- a-InGaZnO4:H_i, 168-atom supercell, sample 3, E_F at the CBM, referenced to ½H2: HSE06 (relaxed in HSE06) (remark: a learned potential made the glass; not checked against measurements; includes a lasting rearrangement of the glass) formation energy at the most stable site (charge -1, as a hydroxyl beside two trapped electrons) -0.36 eV
- interstitial H in amorphous Ga-Zn oxide (Ga:Zn = 1:5), 150-atom sample no. 6, Fermi level at the conduction band minimum, against ½H2: HSE06 (relaxed in HSE06) (remark: a learned potential made the glass; not checked against measurements) formation energy at the most stable site (charge -1, counting only the hydride at -1) 0.66 eV